First-principles data

When ZnBeTeSe (Pmc2₁, orthorhombic) is calculated with r²SCAN, the average high-frequency dielectric constant is 6.679 and the static refractive index n(0) averaged over directions is 2.584.